First-principles data

Li2GaAlO4 (C2/m)
functional: PET-OMat-S (machine-learned potential)
lowest zone-centre optic mode frequency (negative when imaginary): 206.0 cm^-1

Ga3ScO6 (R32)
functional: r2SCAN
density ρ: 5.724 g/cm3
average nearest-neighbor distance: 1.955 Å
lattice parameter along the a axis: 5.069 Å
cell length c: 27.39 Å